With r2SCAN, we obtain for MgZr3 (space group Pmm2, no. 25) a ΔH_f of 0.08 eV per atom.
Calculations on CoRh7 (space group Fm-3m, no. 225) with PET-OMat-S (machine-learned potential) (remark: not the ground state) yield a ΔH_f of 0.03 eV per atom.
With LDA, we obtain for Ta3WCo2 (space group Fmm2, no. 42) a ΔH_f of -0.23 eV per atom.
Calculations on CsLiPtF6 (space group P312, no. 149) with LDA (remark: doubtful: it includes the strain energy of another functional's geometry) yield a ΔH_f of -2.34 eV per atom.
Calculations on CaGa4P4S (space group R3m, no. 160) with LDA (remark: doubtful: it includes the strain energy of another functional's geometry) yield a ΔH_f of -0.64 eV per atom.
With SCAN, we obtain for ScNiZn4 (space group P-6m2, no. 187) (remark: doubtful: it includes the strain energy of another functional's geometry) a ΔH_f of -0.35 eV per atom.
With LDA, we obtain for BaSrCdAs2 (space group Cmc21, no. 36) a ΔH_f of -1.11 eV per atom.
With PBEsol, we obtain for ScHfB4 (space group Immm) a ΔH_f of -1.01 eV per atom.
With PET-OMat-S+D3(BJ) (machine-learned potential), we obtain for Al4P2AsSb (space group Amm2, no. 38) a ΔH_f of -0.36 eV per atom.
With r2SCAN, we obtain for Cu5Sn (space group C2/m, no. 12) a ΔH_f of 0.05 eV per atom.
With vdW-DF-cx, we obtain for Sc2N (space group R-3m) a ΔH_f of -1.41 eV per atom.
Calculations on YZrB4 (space group P6/mmm) (2 + 2 superlattice) with MACE-MPA-0 (machine-learned potential) yield a ΔH_f of -0.80 eV per atom.